We ran PET-OMAD-S (machine-learned potential) on Cu<sub>Rh</sub> (site 2 of 3) in La<sub>2</sub>ScRh<sub>4</sub>Si<sub>3</sub> [C222, orthorhombic] (1 in every 12 substituted) and found that its substitution energy is 1.7 eV. We ran DFT (LDA) on Zn<sub>Ga</sub> (site 2 of 3) in Ga<sub>6</sub>AlSb<sub>7</sub> [Imm2, orthorhombic] (1 in every 12 substituted) (remark: doubtful: it includes the strain energy of another functional's geometry) and found that its substitution energy is 0.4 eV. When Pb<sub>Mg</sub> in Mg<sub>4</sub>As<sub>3</sub> [I-43d, cubic] (1 in every 16 substituted) is calculated with DFT-HSE06, the substitution energy is 1.3 eV. When Bi substituting for S (next to 4 Ag and 2 Y) in CaYAgS3 [C2/m] (1 in 18) is calculated with r2SCAN+rVV10 (remark: doubtful: it includes the strain energy of another functional's geometry), the substitution energy is 3.0 eV. When In<sub>V</sub> in Ba<sub>2</sub>VS<sub>4</sub> [P2<sub>1</sub>/m, monoclinic] (1 in every 4 substituted) is calculated with optB88-vdW (remark: doubtful: it includes the strain energy of another functional's geometry), the substitution energy is 1.2 eV. When Al<sub>In</sub> (site 2 of 2) in ordered In<sub>0.75</sub>Ga<sub>0.25</sub>As<sub>0.5</sub>Sb<sub>0.5</sub> [Amm2, orthorhombic] (1 in every 12 substituted) is calculated with PET-OMAD-S (machine-learned potential), the substitution energy is -0.3 eV. We ran optB88-vdW on Ga<sub>In</sub> in Zr<sub>6</sub>AgIn [Pm-3, cubic] (1 in every 4 substituted) (remark: doubtful: it includes the strain energy of another functional's geometry) and found that its substitution energy is -0.4 eV. When Al<sub>Ga</sub> in AgCd<sub>2</sub>GaS<sub>2</sub>Se<sub>2</sub> [Pm, monoclinic] (1 in every 4 substituted) is calculated with DFT-r2SCAN, the substitution energy is -0.9 eV. When Zr substituting for Mo in A15 Mo3Ge [Pm-3n] (1 in 24) is calculated with PET-OMat-S (machine-learned potential), the substitution energy is -0.2 eV. We ran DFT-PBEsol on a S atom occupying a Cl lattice site (next to 3 K, 1 Rb and 2 Tl) in RbK2TlCl4 [P2/m, monoclinic] (1 of 16 replaced) and found that its substitution energy is 3.0 eV. When C<sub>N</sub> (site 3 of 6) in Zr<sub>2</sub>TiNb<sub>3</sub>N<sub>6</sub> [P3m1, trigonal] (1 in every 24 substituted) is calculated with DFT-PBEsol, the substitution energy is 1.8 eV. When Cr substituting for Al in AlN [F-43m] (1 in 27) is calculated with vdW-DF-cx (remark: doubtful: it includes the strain energy of another functional's geometry), the substitution energy is 3.5 eV. When Ga<sub>Co</sub> in Co<sub>2</sub>AlSi<sub>2</sub> [P-3m1, trigonal] (1 in every 12 substituted) is calculated with BLYP (remark: doubtful: it includes the strain energy of another functional's geometry), the substitution energy is 2.6 eV. We ran DFT-PBEsol on Zn<sub>Al</sub> in Nb<sub>6</sub>PtAl [Pm-3, cubic] (1 in every 4 substituted) and found that its substitution energy is 0.7 eV. When Ge substituting for Sb in MgNi2Sb [Fm-3m] (1 in 8) is calculated with DFT-r2SCAN, the substitution energy is -0.1 eV. We ran r2SCAN+D3(BJ)-ATM on Ba substituting for Rb in Cs4RbCuO2Se [P4/mmm] (1 in 4) (remark: doubtful: it includes the strain energy of another functional's geometry) and found that its substitution energy is -0.6 eV.